Simulation summary

Task: estimate the ωB97M-V//r2SCAN+rVV10 result for the etch step *GaF2 + HF(g) → *GaF2-F + H (on 1 O) (HF splitting its H-F bond; once the site has reacted with 2 HF) on clean a-InGaZnO4 (1.16 nm² slab cell) (remark: not checked against measurements; a surface atom is also pulled from its site; one patch of a glass that a learned potential made; other bonds change too; the product isn't quite the equation's).
Answer: reaction energy (from the separated reactants to the product) -0.50 eV

Task: estimate the CCSD(T)//ωB97X-D3(BJ) result for fragmentation of a free ZrF molecule into atomic zirconium and the F⁻ anion upon electron capture (remark: not checked against measurements; a ground state's spin is unsure; an atom's spin-orbit lowering may be too small).
Answer: thermochemical threshold energy at 0 K 3.09 eV